Computed values

DFT (r2SCAN) run on Ga2 La1 Sc1 [Fm-3m] finished: volume = 23 Å³/atom
r²SCAN+D3(BJ)-ATM run on Sc3RuAl2 [P4/mmm] finished: volume = 18 Å³/atom
DFT (r2SCAN) run on La2 Ni2 Sn1 [Immm], lattice fixed to that of La2Pd2Sn finished: mean distance to the nearest neighbour = 2.800 Å, mean distance from the Ni site to its 10 nearest neighbours = 3.094 Å
DFT (PBEsol) run on Pb3 S3 Se1 Sn1 [Cm] finished: formation energy = -0.5 eV/atom
r²SCAN+SOC run on Ag3 Al1 La1 [Cm] (remark: doubtful: it relaxed to a cell whose proportions differ from the given one's by over 8%) finished: density of states within about 0.2 eV of the Fermi level = 0.495 states/eV per atom
rev-vdW-DF2 run on 1T-niobium ditelluride, under uniaxial strain of -0.5% in the [1-100] direction finished: density of states within about 0.2 eV of the Fermi level = 0.692 states/eV per atom, mean Fermi velocity = 4.194 10⁵ m/s, energy relative to the unstrained cell = 0.182 meV/atom, uniaxial stress, positive in tension = -0.431 GPa
optB86b-vdW run on Ag4RhNi [I422] finished: density of states within about 0.2 eV of the Fermi level = 0.660 states/eV per atom, spin polarisation near the Fermi level = -26.67 %, largest spin moment on one atom = 0.585 μB
MACE-MPA-0 (machine-learned potential) run on Mo2 N1 Ta1 [C2/m] finished: bulk modulus = 254 GPa
DFT (r2SCAN) run on Ag1 Cu3 Ni1 [Imm2], +3% biaxial strain parallel to (001), zero out-of-plane strain finished: mean distance to the nearest neighbour = 2.544 Å, shortest distance from Ag to its first shell of neighbours = 2.717 Å, longest distance from Ag to its first shell of neighbours = 2.868 Å
DFT (r2SCAN) run on TaWGe2Si2 [C2/m] finished: lattice constant a = 8.780 Å, lattice constant b = 3.299 Å, lattice constant c = 6.591 Å, density = 10.63 g/cm³, mean distance to the nearest neighbour = 2.681 Å, β of the conventional cell = 112.1 °
hybrid DFT (HSE06) run on Co1 Ir1 Nb1 Ru1 [Pmmm], (001) biaxial strain, ε = +0.8% (remark: without LO-TO splitting) finished: highest zone-center phonon frequency = 225 cm-1
MACE-MPA-0 (machine-learned potential) run on Co1 Cu1 Ta10 [C2/m] finished: bulk modulus = 194 GPa
r²SCAN-L run on Pt2 Re1 [Cmcm] finished: density of states within about 0.2 eV of the Fermi level = 0.708 states/eV per atom
r²SCAN+SOC run on Br2 Cl4 Fr2 K1 Sc1 [I4/mmm] finished: formation energy = -2.3 eV/atom
WC run on orthorhombic perovskite potassium niobate, [001], [100] shear strain component = +2.25% finished: calculated smallest direct gap = 3.039 eV
DFT (PBEsol) run on HfTiRuPtSb2 [Cc], +2.4% uniaxial strain along [010], other dimensions held (remark: doubtful) finished: mean electronic relative permittivity = 18.87, long-wavelength refractive index (mean over directions) = 4.344